C15H10F5NO [Cc] / r²SCAN+rVV10 / calculated direct band gap: 3.88 eV
Ta₄CTe₈ [Pbam] / r²SCAN+rVV10 / Fermi-level density of states: 0.33 per eV per atom
Nb₂V₃W [R3̄m] / r²SCAN / intensity reflection coefficient at 450 nm: 63 % / intensity reflection coefficient at 550 nm: 63 % / intensity reflection coefficient at 633 nm: 62 % / intensity reflection coefficient at 650 nm: 62 %
NaTiVS₄ [Cm] / r²SCAN / G: 23.0 GPa / modulus of elasticity: 58.7 GPa / Poisson's coefficient ν: 0.27 / theoretical density: 2.92 g/cm^3 / incompressibility K: 40.4 GPa / universal anisotropy: 3.1
PbGe₃Br₈ [R3̄m] / r²SCAN+rVV10 shifted to the HSE06 gap / long-wavelength limit of the optical refractive index n∞: 2.35 / high-frequency dielectric constant ε∞: 5.54 / index of refraction at 589 nm: 2.50 / Δn (long-wavelength limit): 0.086 / birefringence Δn at 589 nm: 0.102 / νd: 13
K₃PaU₂S₆ [C2/m] / r²SCAN+rVV10 / magnitude of the Pa spin magnetic moment with spin-orbit coupling: 1.01 μ_B / magnitude of the U spin magnetic moment with spin-orbit coupling: 2.39 μ_B
VCr₄Al [F4̄3m] / r²SCAN / Vzz at the V nucleus: 0.00 ×10²¹ V/m² / Vzz at the Cr nucleus: -3.14 ×10²¹ V/m² / ηQ(Cr): 0.00 / Cr NQCC (absolute value): 11.4 MHz / Cr NQR frequency ν_NQR (highest line): 5.69 MHz / Vzz at the Al nucleus: 0.00 ×10²¹ V/m²
Sr₂SiO₃Cl₂ [I4/m] / r²SCAN / C16: -5.1 GPa
BaYAg10 [Pmmm] / r²SCAN / intensity reflection coefficient at 450 nm: 55 % / intensity reflection coefficient at 550 nm: 72 % / intensity reflection coefficient at 633 nm: 76 % / intensity reflection coefficient at 650 nm: 77 %
AlCl₃ (aluminium trichloride) [R3̄] / r²SCAN+rVV10 / ab-plane effective electron mass: 1.4 m0 / electron effective mass along [001]: 1.4 m0
LaCuSnS₃ [P2₁/m] / r²SCAN / calculated Eg: 1.68 eV
Zr₄SnGeC₂ [P6̄m2] / r²SCAN / intraband plasma frequency: 4.04 eV / RMS Fermi velocity: 5.78 ×10⁵ m/s / figure of merit ρ0λ: 19.0 ×10⁻¹⁶ Ω m² / minimum plasma frequency: 1.85 eV / max. plasma freq.: 4.78 eV / resistivity × MFP along the best axis: 14.0 ×10⁻¹⁶ Ω m²